Computed values

compound  symmetry  method  result
rhombohedral Be4BO4N  R3m, no. 160  HSE06+D3  calculated band gap 7.0 eV
tetragonal Ru2In3  I4/mmm, no. 139  r2SCAN+rVV10  magnetic moment 0.0 μB/atom
monoclinic InSi18As6  C2/m, no. 12  r2SCAN meta-GGA  magnetic moment 0.0 μB/atom
rhombohedral Y2S3 (yttrium sesquisulfide)  R-3m, no. 166  r2SCAN+D4  shear modulus 16 GPa; Young's modulus 41 GPa